First-principles data

* H1 La1 O1 (F-43m), (110) slab, 11.9-Å-thick slab: HSE12s ionization potential 5.09 eV
* CdHg2STe2 (Imm2), (100) surface, 11.2 Å film: rSCAN ionization potential 5.32 eV